Simulation summary

Q: What does PBEsol give for a (110)-oriented AlLa5Mg4 surface (P4/mmm) (10.9 Å film)?
A: The E_vac − EF is 3.2 eV.

Task: estimate the BLYP result for Ni4CaSrF12 (C2/m).
Answer: maximum local spin moment 1.683 μ_B

Q: What does r2SCAN give for MoW4Al (C2/m)?
A: The density of states within about 0.4 eV of the Fermi energy is 0.527 states/eV per atom, the G_Hill is 123.0 GPa, the VRH Young's modulus is 318.9 GPa, the formation energy referenced to the C2/m phases of Mo5Al and W5Al is 20.98 meV/atom, the polycrystalline Poisson's ratio ν (Hill average) is 0.296 and the speed of sound (longitudinal, polycrystalline) is 5.295 km s⁻¹.

Q: What does EV93 give for a (110)-oriented Cu8Fe surface (I4/mmm) (10.7 Å film) (remark: not the ground state)?
A: The E_vac − EF is 3.9 eV.

Task: estimate the MACE-MPA-0 (machine-learned potential) result for Rb2K2OBr2 (I4/mmm) (remark: without LO-TO splitting).
Answer: highest phonon wavenumber at q = 0 (without LO–TO splitting) 276 cm⁻¹

Task: estimate the PBEsol result for Rh2CuAl (Fm-3m).
Answer: density of states within about 0.4 eV of the Fermi energy 0.951 states/eV per atom

Q: What does LDA give for Al3In3P2As4 (P3m1)?
A: The theoretical max. energy gap near EF is 0.381 eV and the theoretical E_LUMO − E_HOMO is 0.381 eV.

Q: What does LDA give for HfTaSi (P4/nmm) (remark: doubtful: it includes the strain energy of another functional's geometry)?
A: The ΔEf is -0.7 eV atom⁻¹.